First-principles data

At the LDA level, BaCaNi2Ru2Ge4 [C222] shows a volume per atom of 17.8 Å³/atom.

According to r²SCAN, Ag3NbSe2Te2 [Cmm2] has a volume per atom of 31.4 Å³/atom.

At the MACE-MPA-0 (machine-learned potential) level, Zr6AlGa2N3 [C2/m] shows a volume per atom of 16.3 Å³/atom.

According to mBEEF, Ba3CaTe4 [Cmmm] (-2% biaxial strain in the (001) plane) has a volume per atom of 40.7 Å³/atom.

According to MACE-MPA-0 (machine-learned potential), ScTiAu4Al2 [P4/mmm] has a volume per atom of 17.3 Å³/atom.

At the HSE06 level, Co9CuPd2 [Immm] (remark: doubtful: the cell isn't fully relaxed) shows a volume per atom of 12.8 Å³/atom.

At the HSEsol+SOC level, YCdIn2 [C2/m] shows a volume per atom of 23.1 Å³/atom.

At the vdW-DF3-opt1 level, LaIrH6 [R-3m] (-1.2% biaxial strain in the (11-20) plane) shows a volume per atom of 8.9 Å³/atom.

At the OFR2 level, InGa3Al2N6 [P3m1] shows a volume per atom of 11.7 Å³/atom.

According to rigid-ion Morse (force field), SrCu2O2 [I4_1/amd] (-1.6% uniaxial strain along [110]) (remark: doubtful: it relaxed to a cell whose proportions differ from the given one's by over 8%) has a volume per atom of 13.6 Å³/atom.

According to rVV10, ZrPbS3Se [Cmc2_1] has a volume per atom of 25.6 Å³/atom.

At the PBEsol level, Li2InGaTe4 [I-4] (at 8 GPa) shows a volume per atom of 25.5 Å³/atom.